Simulation summary

crystal  space group  system  functional  remark  result
AuCuSn  #139  -  r2SCAN  -  density of states within about 0.4 eV of the Fermi level 0.293 states/eV per atom
germanium carbide (GeC)  -  atomically thin sheet, bilayer, parallel stacking, C over Ge  rev-vdW-DF2  -  lattice constant a 3.230 Å; mean distance to the nearest neighbour 1.865 Å; height between the outermost atoms 3.510 Å; spacing of the two layers' centres 3.502 Å
MgSiS3  #9  -  PBEsol  -  density 2.227 g/cm³; mean distance to the nearest neighbour 2.160 Å; lattice constant a 6.236 Å; lattice constant b 11.78 Å; lattice constant c 6.070 Å; β of the conventional cell 96.46 °
GeSb2Se4  -  atomically thin sheet, two monolayers stacked with a 180° twist, selenium above deeper-lying selenium  rev-vdW-DF2  doubtful  work function 5.78 eV
WVO4  #30  -  SCAN  -  density of states within about 0.4 eV of the Fermi level 0.365 states/eV per atom; spin polarisation near the Fermi level 69.44 %; largest spin moment on one atom 2.087 μB
PdRh  #164  superlattice, 3/3 stacking  PBEsol  -  volume 14.0 Å³ per atom
NbWS3Te  #156  superlattice, 1/1 stacking  PBEsol  doubtful  density of states within about 0.4 eV of the Fermi level 0.503 states/eV per atom
FeBr2  -  sheet, two layers, parallel, Br over Br  LDA  -  density of states within about 0.2 eV of the Fermi level 1.077 states/eV per atom; spin polarisation near the Fermi level -100 %; largest spin moment on one atom 3.441 μB